Within PBEsol on HSE06 geometries, Hf on Al's site next to Zn on Al's site in wurtzite AlN [P63mc] (charge -1, spin 1/2, about Cs symmetry, nucleus: Zn with 4 N at 2.00 to 2.05 Å, part of the defect, 3.05 Å from the atom with the most spin) (remark: the isotropic part lacks core polarization) is found to have an isotropic hyperfine coupling constant of ⁶⁷Zn of -1.52 MHz and an axial component (A∥ − A_iso)/2 of the ⁶⁷Zn hyperfine tensor of 0.10 MHz.
The Cu_Zn–S_O pair in B4 zinc oxide (charge +1, spin 1, about Cs symmetry, nucleus: Zn with 3 O at 1.94 to 1.95 Å and 1 S at 2.29 Å, 3.72 Å from the atom with the most spin, mean of 2 alike) was studied in PBEsol on HSE06 geometries (remark: another electronic state than HSE06's; the isotropic part lacks core polarization), where its isotropic hyperfine coupling constant of ⁶⁷Zn equals -2.27 MHz and its axial component (A∥ − A_iso)/2 of the ⁶⁷Zn hyperfine tensor equals -0.57 MHz.
F on O's site next to Zn on Sn's site in rutile SnO2 [P42/mnm] (charge 0, spin 1/2, about Cs symmetry, nucleus: Zn with 4 O at 1.97 to 2.08 Å, part of the defect, 2.3 Å from the atom with the most spin) was studied in PBEsol on HSE06 geometries (remark: the isotropic part lacks core polarization), where its isotropic hyperfine coupling constant of ⁶⁷Zn equals -6.63 MHz and its axial component (A∥ − A_iso)/2 of the ⁶⁷Zn hyperfine tensor equals 0.11 MHz.
Zn on Ge's site in rutile GeO2 [P42/mnm] (charge -1, spin 1/2, about D2h symmetry, nucleus: Zn with 6 O at 1.95 to 2.02 Å, part of the defect and with the most spin) was studied in PBEsol on HSE06 geometries (remark: not a gapped ground state in this method; the isotropic part lacks core polarization), where its isotropic hyperfine coupling constant of ⁶⁷Zn equals -22.6 MHz and its axial component (A∥ − A_iso)/2 of the ⁶⁷Zn hyperfine tensor equals -18.9 MHz.
Within hybrid DFT (HSE06), the Zn_C defect in carbon (C) [Fd-3m] (charge +1, spin 3/2, about Td symmetry, nucleus: Zn with 4 C at 1.82 Å, part of the defect, 1.82 Å from the atom with the most spin) (remark: the isotropic part lacks core polarization) is found to have an isotropic hyperfine coupling constant of ⁶⁷Zn of -51.5 MHz and an axial component (A∥ − A_iso)/2 of the ⁶⁷Zn hyperfine tensor of 0.00 MHz.
Within r2SCAN on HSE06 geometries, the N_O–Zn_Al pair in alpha-alumina [R-3c] (charge -1, spin 1/2, about C1 symmetry, nucleus: Zn with 5 O at 1.94 to 2.19 Å and 1 N at 2.20 Å, part of the defect, 2.2 Å from the atom with the most spin) (remark: the isotropic part lacks core polarization) is found to have an isotropic hyperfine coupling constant of ⁶⁷Zn of -1.27 MHz and an axial component (A∥ − A_iso)/2 of the ⁶⁷Zn hyperfine tensor of 6.60 MHz.
Within r2SCAN on HSE06 geometries, the Cd_Ga–Zn_Ga pair in zinc-blende gallium phosphide (charge -1, spin 1/2, about Cs symmetry, nucleus: Zn with 4 P at 2.34 to 2.39 Å, part of the defect, 2.36 Å from the atom with the most spin) (remark: the isotropic part lacks core polarization) is found to have an isotropic hyperfine coupling constant of ⁶⁷Zn of -12.6 MHz and an axial component (A∥ − A_iso)/2 of the ⁶⁷Zn hyperfine tensor of 2.78 MHz.
The N_O–Zn_In pair in cubic indium oxide (charge +2, spin 1, on the In site with 6 O at a mean 2.19 Å, about C1 symmetry, nucleus: Zn with 4 O at 1.98 to 2.10 Å and 1 N at 2.21 Å, part of the defect, 2.21 Å from the atom with the most spin) was studied in hybrid DFT (HSE06) (remark: the isotropic part lacks core polarization), where its isotropic hyperfine coupling constant of ⁶⁷Zn equals -1.35 MHz and its axial component (A∥ − A_iso)/2 of the ⁶⁷Zn hyperfine tensor equals 1.88 MHz.
The Hf_In–Li_Zn pair in IGZO (InGaZnO4) [P2/m] (Ga and Zn ordered in rows, charge +1, spin 1/2, on the In site with 6 O at a mean 2.19 Å, about C1 symmetry, nucleus: Zn with 4 O at 1.93 to 1.98 Å, 2.52 Å from the atom with the most spin) was studied in r2SCAN on HSE06 geometries (remark: the isotropic part lacks core polarization), where its isotropic hyperfine coupling constant of ⁶⁷Zn equals -18.5 MHz and its axial component (A∥ − A_iso)/2 of the ⁶⁷Zn hyperfine tensor equals 3.36 MHz.
As on N's site next to Zn on Ga's site in wurtzite GaN [P63mc] (charge 0, spin 1/2, about Cs symmetry, nucleus: Zn with 3 N at 1.96 Å and 1 As at 2.37 Å, part of the defect, 2.37 Å from the atom with the most spin) was studied in PBEsol on HSE06 geometries (remark: the isotropic part lacks core polarization), where its isotropic hyperfine coupling constant of ⁶⁷Zn equals -14.2 MHz and its axial component (A∥ − A_iso)/2 of the ⁶⁷Zn hyperfine tensor equals 11.5 MHz.